First-principles data

1. SiC (P6_3mc, #186), O_i at the C core of the vacancy-type Frank partial, 4H polytype, Burgers vector 1/4[0001], line along ⟨11-20⟩, fault plane (0001), lowest core structure found, one defect per 12.3 Å of line: r2SCAN distance from O to its nearest atom (at the core, charge +1) 1.61 Å, Löwdin charge of O (at the core, charge +1) -0.79 e, Hirshfeld moment of O (at the core, charge +1) 0.01 μB, distance of its best site from the core's centre (charge +1) 2.2 Å, excess Voronoi volume of its best site in the clean core (charge +1) 3.4 %